Simulation summary

We ran rev-vdW-DF2 on adsorbed CH2C(C)C(C)CH2O on Ru(0001) and found that its shortest bond from adsorbate C to surface Ru is 1.98 Å, its shortest bond from adsorbate O to surface Ru is 2.16 Å, its longest C-C bond length within the adsorbate is 1.52 Å and its C-O bond length within the adsorbate is 1.47 Å.